We ran r²SCAN on an O atom (bonded to 1 In, 2 Ga and 1 Zn; 2.79 Å from the defect) at an O vacancy holding one H (charge +1; as H on metal; the missing O was bonded to 1 In, 1 Ga and 2 Zn; nearest metals Ga at 1.9 Å, Zn at 2.1 Å, Zn at 2.5 Å, In at 2.6 Å and Ga at 3.5 Å) in InGaZnO4 (amorphous, quench rate = 3 K/ps) (remark: not checked against measurements; a learned potential made the glass; without the cell's charged background, about 0.2 eV higher per unit of positive charge; with the core hole its sign may differ) and found that its O 1s binding energy shift without final-state effects, relative to the O average in the defect-free film is 0.47 eV and its initial-state chemical shift of the O 1s XPS binding energy from the same atom's defect-free value is 0.12 eV.

We ran r²SCAN on an O atom (bonded to 2 In and 1 Ga; 3.79 Å from the defect) at an O vacancy holding one H (charge +1; as H on metal; the missing O was bonded to 4 In; nearest metals In at 2.0 Å, In at 2.3 Å, In at 2.5 Å, In at 2.7 Å and In at 3.6 Å) in amorphous In-Ga-Zn oxide (In:Ga:Zn = 2:1:1) (remark: not checked against measurements; a learned potential made the glass; without the cell's charged background, about 0.2 eV higher per unit of positive charge; with the core hole its sign may differ) and found that its O 1s binding energy shift without final-state effects, relative to the O average in the defect-free film is -0.02 eV and its initial-state chemical shift of the O 1s XPS binding energy from the same atom's defect-free value is 0.29 eV.

When an O atom (bonded to 1 In and 4 Zn; to 4 Zn without the defect; 2.51 Å from the defect) at interstitial H (charge -1; as H on metal; nearest metals Zn at 1.6 Å, Zn at 1.9 Å, Zn at 2.4 Å, Zn at 2.4 Å and Zn at 2.9 Å) in amorphous In-Zn oxide (In:Zn = 1:5) is calculated with r²SCAN (remark: not checked against measurements; a learned potential made the glass; usually not the lowest form at this charge; without the cell's charged background, about 0.2 eV higher per unit of positive charge; with the core hole its sign may differ), the O 1s binding energy shift without final-state effects, relative to the O average in the defect-free film is -0.25 eV and the initial-state chemical shift of the O 1s XPS binding energy from the same atom's defect-free value is -0.32 eV.

We ran r²SCAN on an O atom (bonded to 1 Ga and 3 Zn; 3.51 Å from the defect) at an O vacancy holding one H (charge -1; as H on metal; the missing O was bonded to 3 Ga; nearest metals Ga at 1.8 Å, Ga at 2.0 Å, Ga at 2.3 Å, In at 2.8 Å and Ga at 2.9 Å) in amorphous phase of In-Ga-Zn-O with 1:4:1 cation stoichiometry (remark: not checked against measurements; a learned potential made the glass; metals trap two of the electrons, and in HSE06 such forms are almost never as stable as charge +1; includes a lasting rearrangement of the glass; without the cell's charged background, about 0.2 eV higher per unit of positive charge; with the core hole its sign may differ) and found that its O 1s binding energy shift without final-state effects, relative to the O average in the defect-free film is -0.07 eV and its initial-state chemical shift of the O 1s XPS binding energy from the same atom's defect-free value is -0.10 eV.

When an O atom (bonded to 1 In, 1 Ga and 2 Zn; 3.26 Å from the defect) at an O vacancy (charge 0; the missing O was bonded to 1 In, 1 Ga and 2 Zn; nearest metals Ga at 1.7 Å, Zn at 1.7 Å, Zn at 1.9 Å, In at 2.8 Å and Ga at 3.5 Å) in amorphous phase of In-Ga-Zn-O with 1:3:6 cation stoichiometry is calculated with r²SCAN (remark: not checked against measurements; a learned potential made the glass; with the core hole its sign may differ), the O 1s binding energy shift without final-state effects, relative to the O average in the defect-free film is 0.42 eV and the initial-state chemical shift of the O 1s XPS binding energy from the same atom's defect-free value is -0.10 eV.